PBEsol predicts that the point defect V_O× in Ba₂Fe₂OS₂F₂ [I4/mmm, tetragonal] (vs. pure elements, 36 atoms/cell) has a defect formation energy of 3.08 eV.
HSE06 predicts that P substituting for Se (site 2 of 2) in a sheet of Mo2SSe2Te (1 in 12) (remark: doubtful) has an IP of 5.26 eV.
HSE06 predicts that the (11-20) surface of CsCaInBr6 [P312] (10.8 Å film) has a mean nearest-neighbour distance of 2.761 angstrom, a height difference between the highest and lowest nuclei in the film of 10.91 angstrom and a min. internuclear distance of 2.516 angstrom.
PET-OMAD-S (machine-learned potential) gives a (100) slab of CaMgSb₂ (calcium magnesium antimonide) [Pmmn, orthorhombic] (8.7 Å thick film) an E_surf of 0.67 J m⁻².
optPBE-vdW predicts that a (110) slab of ScAg₈Zn₂ intermetallic [C2/m, monoclinic] (11.9 Å thick film) has a computed bandgap energy of 0.00 eV.
PBEsol+DMFT gives Hf₃VN₄ (hafnium vanadium nitride) [Pm3̄m, cubic] (remark: not the ground state) a largest lasting magnetic moment of any d shell in the paramagnetic regime of 2.444 μ_B and a largest instantaneous d-shell magnetic moment of 2.700 μ_B.
r2SCAN predicts that a neutral As-on-Al antisite (next to 2 As and 2 Sb) in In4Al4As3Sb5 [Fmm2] (32-atom cell, from the pure elements) has a defect formation energy of 1.94 eV.
PBEsol predicts that Pt substituting for Ni in NiCo2O4 [I41/amd] (1 in 4) has a ΔE_sub of 2.92 eV.
PBEsol gives the Zr₄BTe₄ (010) surface [C2/m, monoclinic] (7.5 Å thick film) a WF of 4.14 eV.
HSE06 predicts that MnAgIn₂Te₄ (manganese silver indium telluride) [I4̄2m, tetragonal] has a highest spin magnetic moment among all atomic sites of 4.541 μ_B.
r2SCAN gives a neutral Y-on-Zn antisite in Y2FeZnC [P4/mmm] (30-atom cell) (remark: doubtful) a total magnetization of the cell of 1.758 μ_B.
PBEsol predicts that the Heusler MnPd₂Sn (110) surface (8.9 Å thick film) (remark: doubtful) has a spin polarization near the Fermi level of -27.13 %.
HSE06 predicts that the point defect Cd_Ga in Nb₂GaC (niobium gallium carbide) [R3̄m, rhombohedral] (1 out of 7) has a ΔE_sub of 0.62 eV.
HSE06 predicts that the (110) surface of RuNi4Al5 [P4/mmm] (6.2 Å film) (remark: doubtful: it includes the strain energy of another functional's geometry) has an E_surf of 1.88 J m⁻².
LDA predicts that the point defect Yᵢ× in Y₈CoIn₃ intermetallic [P6₃mc, hexagonal] (vs. pure elements, 24 atoms/cell) (remark: doubtful: it includes the strain energy of another functional's geometry) has a defect formation energy of 2.17 eV.
optB86b-vdW gives the point defect Bi_Te (site 5 of 5) in Zr₄SnSe₅Te₅ [P3m1, trigonal] (1 out of 15) an electronic DOS in a window of about ±0.4 eV centered on the Fermi energy of 0.345 states/eV per atom.
PBEsol gives the Ta₃TiC₃Si (010) surface [Cm, monoclinic] (4.6 Å thick film) a mean nearest-neighbour distance of 2.089 angstrom, a height difference between the highest and lowest nuclei in the film of 3.156 angstrom and a min. internuclear distance of 1.963 angstrom.
PET-OMat-S (machine-learned potential) gives the point defect V_In× (site 2 of 3) in ScInN₂ (scandium indium nitride) [P4mm, tetragonal] (vs. pure elements, 48 atoms/cell) a defect formation energy of 3.64 eV.
HSE06 predicts that ZrCuGe [I4/mmm] has an electronic DOS in a window of about ±0.4 eV centered on the Fermi energy of 0.253 states/eV per atom, an isotropic shear modulus μ (Hill approximation) of 87.69 GPa, a modulus of elasticity (Hill average) of 216.3 GPa, an elastic tensor component C11 of 235.6 GPa, an elastic tensor component C12 of 110.1 GPa and an elastic tensor component C13 of 65.25 GPa.
HSE03 gives the (100) surface of MgZn2SSe2 [I-4m2] (7.9 Å film) an IP of 6.51 eV.
HSE06 predicts that SrPd₃Au₂ intermetallic [P6/mmm, hexagonal] has an electronic DOS in a window of about ±0.4 eV centered on the Fermi energy of 0.334 states/eV per atom.
PBEsol+SOC gives the point defect Bi_V in zircon gadolinium vanadate (1 out of 6) (remark: doubtful) a total magnetization of the cell of 41.73 μ_B, a highest spin magnetic moment among all atomic sites of 6.745 μ_B and a maximum absolute m_orb over all atomic sites of 0.014 μ_B.
PBEsol predicts that a (101̄0)-oriented film of ScInTe₂ (scandium indium telluride) (thickness t ≈ 11 Å (ordered-cell indices), Au substitution at the outermost In sites) has a computed bandgap energy of 0.00 eV.
LDA predicts that the (010) surface of BeGeN2 [Pna21] (14.8 Å film) (remark: doubtful: it includes the strain energy of another functional's geometry) has an E_surf of 2.51 J m⁻².